Compound & Case & Theory & Remark & Result \\
\hline
CCHCHCH(O)CC adsorbed on Mo(321) & - & RPBE//rev-vdW-DF2 & the same calculation in rev-vdW-DF2 missed its lab check & formation energy relative to CH$_4$(g), H$_2$O(g) and H$_2$(g) 7.05 eV \\
asymmetric 33.6° grain boundary (-2 -13 5)/(-3 -3 2) (Σ33) in bcc W & - & r2SCAN + Landauer transport & this method missed its lab check & resistance-area product 1.36 fΩ m²; 1 − T̄ for electrons incident from the ($\bar{2}$ $\bar{1}$3 5) grain (T̄ = mean transmission probability) 54.2 %; 1 − T̄ for electrons incident from the ($\bar{3}$ $\bar{3}$ 2) grain (T̄ = mean transmission probability) 52.9 %; Landauer conductance per unit area 0.3930 ×10¹⁵ S/m² \\
an interstitial N2 molecule in amorphous In-Zn oxide (In:Zn = 2:1) & charge 0, as an N2 molecule, with N bonded to no metal, and N bonded to no metal & r²SCAN & a learned potential made the glass & N–N bond distance 1.095 angstrom; highest harmonic vibrational frequency of the defect atoms (host fixed) 2364 cm^-1; Bader charge averaged over those N atoms -0.05 e \\
the gas-phase dissociative electron attachment e⁻ + SbFCl2 → SbFCl⁻ + Cl & - & PBE0-D3(BJ)//ωB97X-D3(BJ) & not checked against measurements; a ground state's spin is unsure & thermochemical threshold at 0 K 1.90 eV \\